Compound & Symmetry & Theory & ΔE relative to C2221 [meV per atom] \\
\hline
O2 Si1 & P6$_2$22 & DFT-PBEsol & 6.70 \\